Pt2SeS2Te in P1 | r²SCAN (remark: doubtful: it includes the strain energy of another functional's geometry) | energy of mixing from Pt2Se3Te and Pt2S3Te in the Cm structure: 12.90 meV/atom